Compound  System  Method  Remark  Result
clean Ru(0001)  reaction Ru(tmm)(CO)3 → C7H5O3Ru* + H* (by C-H scission; Ru(tmm)(CO)3 = tricarbonyl(trimethylenemethane)ruthenium) at a full inhibitor layer of N,N-dimethylaniline (bound by PhNMe2 → C8H10N* + ½ H2; 1.9 per nm²), A = 1.57 nm² per cell  optB88-vdW//r²SCAN+rVV10  not checked against measurements; the inhibitors move aside, over an unknown barrier  transition-state energy (relative to the separated reactants) 1.21 eV; activation barrier (from the adsorbed state) 1.89 eV; shift of the transition-state energy by the inhibitor (inhibited less uninhibited surface, each at its best site) 3.93 eV; reaction energy (from the separated reactants to the adsorbed products) 0.86 eV
GaAs(110), with one OH on each top Ga and one H on each top As  etch step *Ga + *AsH2 + HCl(g) → *Ga-Cl + AsH3(g) (HCl turning AsH2 into AsH3; once the site has reacted with 1 HCl), surface area of 1.35 nm² per cell  r²SCAN+rVV10  not checked against measurements; a barrierless path may exist; a higher saddle may lie on the way; a lower path may exist; a surface atom is also pulled from its site; the saddle covers only a later part of the step; the surface is metastable, as it has a lower form  transition-state energy (relative to the separated reactants) 0.14 eV
(2×1)-O/W(110) with 1/2 ML of O at 3-fold sites  reaction MoF6 → MoF5* + F*, A = 1.13 nm² per cell  RPBE//r²SCAN+rVV10  r2SCAN+rVV10 missed its lab check on barriers  transition-state energy (relative to the separated reactants) 0.35 eV
amorphous SiO2 of ordinary density, built by bond switching  reaction Si-O + HF → Si-F + H-O of one molecule with one Si-O bond, at one 1.62 Å bond picked for a low transition state, with the attacked Si bonded to 4 O, and the leaving O to 2 Si at an angle of 122° to the bond  r²SCAN+rVV10  barely checked against measurements; the glass is a bond-switching model; probably about 0.2 eV too low, to judge by coupled cluster on molecules; the attacked bond doesn't fully break  transition-state energy (relative to the free gas and the empty glass) 0.11 eV; activation barrier (from the molecule's lowest state beside the bond) 0.62 eV
clean TiSi2(001) with the C54 structure  reaction RuCpEt(CO)2 → Ru(C5H5)Et(CO)* + CO* (RuCpEt(CO)2 = dicarbonyl(cyclopentadienyl)(ethyl)ruthenium), A = 1.57 nm² per cell  optB88-vdW//r²SCAN+rVV10  r2SCAN+rVV10 missed its lab check on barriers; a higher saddle may lie on the way; other bonds change too; the slab has a lower form  transition-state energy (relative to the separated reactants) -2.33 eV
amorphous HfO2 with 6.7 OH/nm²  reaction HfCl4 → HfCl3* + Cl* at a full inhibitor layer of iodoethane (bound by EtI → C2H5* + I*; 1.7 per nm²), less one molecule per cell,, A = 1.19 nm² per cell  optB88-vdW//r²SCAN+rVV10  not checked against measurements; one patch of a glass that a learned potential made  transition-state energy (relative to the separated reactants) -1.18 eV; activation barrier (from the adsorbed state) 1.16 eV; shift of the transition-state energy by the inhibitor (inhibited less uninhibited surface, each at its best site) 0.82 eV; reaction energy (from the separated reactants to the adsorbed products) -1.29 eV
a-Si3N4 with an areal density of 4.3 per nm² for NH2 and 4.3 per nm² for NH  reaction N-H* + Ru(dmpd)2 → N-Ru(dmpd)* + Hdmpd (Ru(dmpd)2 = bis(2,4-dimethylpentadienyl)ruthenium) at a full inhibitor layer of acetylacetone (enol) (bound by Hacac + NH2* → C5H7O2* + NH3; 3.4 per nm²), A = 1.16 nm² per cell  rev-vdW-DF2//r²SCAN+rVV10  not checked against measurements; from a constrained structure, not a true saddle; its edge-sharing tetrahedra may be unusually reactive; one patch of a glass that a learned potential made; the slab has a lower form  transition-state energy (relative to the separated reactants) 9.06 eV; activation barrier (from the adsorbed state) 9.67 eV; shift of the transition-state energy by the inhibitor (inhibited less uninhibited surface, each at its best site) 8.69 eV
Si(100)-2×1:H, with a single H on every dimer atom  reaction [C4H9O3P]H* + HfCl4 → [C4H9O3P]HfCl3* + HCl at a full inhibitor layer of butylphosphonic acid (bound by BuPO3H2 + H* → PC4H10O3* + H2; 5.1 per nm²), less one molecule per cell,, A = 1.18 nm² per cell  HSE06-D3(BJ)//r²SCAN+rVV10  not checked against measurements; from a constrained structure, not a true saddle; the products lie above the transition state  transition-state energy (relative to the separated reactants) 0.09 eV
clean Mo(110)  reaction SiH3(NiPr2) → SiH3* + NiPr2* (SiH3(NiPr2) = (diisopropylamino)silane) at a full inhibitor layer of butanethiol (bound by BuSH → C4H9S* + ½ H2; 5.9 per nm²), less one molecule per cell,, A = 1.54 nm² per cell  rev-vdW-DF2//r²SCAN+rVV10  not checked against measurements; from a constrained structure, not a true saddle; the inhibitors move aside, over an unknown barrier  transition-state energy (relative to the separated reactants) 2.33 eV; activation barrier (from the adsorbed state) 2.76 eV; shift of the transition-state energy by the inhibitor (inhibited less uninhibited surface, each at its best site) 4.70 eV
bare TiN(100)  reaction [C2H3O2]* + Ru(EtCp)2 → EtCp* + [C2H3O2]Ru(EtCp)* (Ru(EtCp)2 = bis(ethylcyclopentadienyl)ruthenium) at a full inhibitor layer of acetic acid (bound by AcOH → C2H3O2* + ½ H2; 5.6 per nm²), 1.78 nm² cell  optB88-vdW//r²SCAN+rVV10  not checked against measurements; from a constrained structure, not a true saddle  transition-state energy (relative to the separated reactants) 4.29 eV; activation barrier (from the adsorbed state) 5.05 eV
hydroxylated (-111) surface of monoclinic ZrO2, with 4.5 bridging OH groups per nm²  reaction O-H* + Hf(NMe2)4 → O-Hf(NMe2)3* + HNMe2 (Hf(NMe2)4 = tetrakis(dimethylamido)hafnium) at a full inhibitor layer of aniline (bound by aniline + OH* → C6H6N* + H2O; 2.3 per nm²), A = 1.33 nm² per cell  rev-vdW-DF2//r²SCAN+rVV10  not checked against measurements; the top may be a constrained point on the way into the layer  transition-state energy (relative to the separated reactants) -0.50 eV; shift of the transition-state energy by the inhibitor (inhibited less uninhibited surface, each at its best site) 1.38 eV
amorphous Ta2O5 with 4.7 OH/nm²  reaction O-H* + MoO2Cl2 → O-MoO2Cl* + HCl at a full inhibitor layer of acetic acid (bound by AcOH + OH* → C2H3O2* + H2O; 3.9 per nm²), less one molecule per cell,, A = 1.27 nm² per cell  r²SCAN+rVV10  not checked against measurements; from a constrained structure, not a true saddle; one patch of a glass that a learned potential made; the slab has a lower form  transition-state energy (relative to the separated reactants) -0.53 eV; activation barrier (from the adsorbed state) 1.29 eV; shift of the transition-state energy by the inhibitor (inhibited less uninhibited surface, each at its best site) 0.72 eV
amorphous Al2O3 with 7.2 OH/nm²  reaction [C6H13S]* + MoO2Cl2 → Cl* + [C6H13S]MoO2Cl at a full inhibitor layer of hexanethiol (bound by HexSH + OH* → C6H13S* + H2O; 4.5 per nm²), A = 1.11 nm² per cell  r²SCAN+rVV10  not checked against measurements; from a constrained structure, not a true saddle; one patch of a glass that a learned potential made; the slab has a lower form  transition-state energy (relative to the separated reactants) -0.12 eV; activation barrier (from the adsorbed state) 0.41 eV
amorphous WO3 with an OH density of 4.1 nm⁻², as a model of native W oxide  reaction O-H* + Ru(PhEt)(Et-chd) → O-Ru(PhEt)(Et-chd·H)* (Ru(PhEt)(Et-chd) = (1-ethyl-1,4-cyclohexadiene)(ethylbenzene)ruthenium), A = 1.46 nm² per cell  rev-vdW-DF2//r²SCAN+rVV10  r2SCAN+rVV10 missed its lab check on barriers; a higher saddle may lie on the way; a lower path may exist; one patch of a glass that a learned potential made  transition-state energy (relative to the separated reactants) 0.30 eV
clean Pt(111)  reaction MoCl5 → MoCl4* + Cl* at a full inhibitor layer of 3-hexyne (bound by hexyne → C6H9* + ½ H2; 3.0 per nm²), less one molecule per cell,, A = 1.67 nm² per cell  r²SCAN+rVV10  not checked against measurements; an unconfirmed saddle  transition-state energy (relative to the separated reactants) -1.49 eV; activation barrier (from the adsorbed state) 0.59 eV; shift of the transition-state energy by the inhibitor (inhibited less uninhibited surface, each at its best site) 1.62 eV
amorphous TiO2 with 4.1 OH per nm²  reaction [C4H11O3P]* + Ru(tmm)(CO)3 → [C4H11O3P]Ru(tmm)(CO)2* + CO (Ru(tmm)(CO)3 = tricarbonyl(trimethylenemethane)ruthenium) at a full inhibitor layer of butylphosphonic acid (bound by BuPO3H2 + OH* → PC4H10O3* + H2O; 3.4 per nm²), 1.46 nm² cell  r²SCAN+rVV10  not checked against measurements; an unconfirmed saddle; one patch of a glass that a learned potential made  transition-state energy (relative to the separated reactants) 1.05 eV; activation barrier (from the adsorbed state) 1.78 eV
bare Cu(111)  reaction [C4H9O3P]H* + RuCp2 → [C4H9O3P]Ru(C5H5)* + CpH (RuCp2 = bis(cyclopentadienyl)ruthenium) at a full inhibitor layer of butylphosphonic acid (bound by BuPO3H2 → PC4H10O3* + ½ H2; 5.4 per nm²), 1.48 nm² cell  rev-vdW-DF2//r²SCAN+rVV10  not checked against measurements; from a constrained structure, not a true saddle  transition-state energy (relative to the separated reactants) 5.84 eV; activation barrier (from the adsorbed state) 6.23 eV